When trigonal TlSrIO6 (P-31c) is calculated with DFT-r2SCAN, the EFG V_zz (I) is 1.63 ×10²¹ V/m², the I-site field-gradient asymmetry parameter is 0.00, the size of the I NMR quadrupolar coupling C_Q is 27.1 MHz, the highest zero-field quadrupole resonance frequency of the I nuclei is 8.12 MHz, the EFG V_zz (O) is 13.7 ×10²¹ V/m² and the O-site field-gradient asymmetry parameter is 0.58.
We ran r2SCAN+rVV10 on rhombohedral TlScTe2 (R-3m) and found that its energy separation between the two highest valence bands is 0.93 eV.
We ran DFT-r2SCAN on tetragonal ordered YMg0.75Cd0.25 (P4/mmm) and found that its shortest Y–Cd bond length is 3.25 Å and its shortest Y–Mg bond length is 3.28 Å.
When triclinic C16H12O5S (P-1) is calculated with r2SCAN+rVV10, the energy above the ground-state hull is 279 meV atom⁻¹, the cohesive energy per atom is 5.17 eV atom⁻¹ and the crystal density is 1.59 g/cm^3.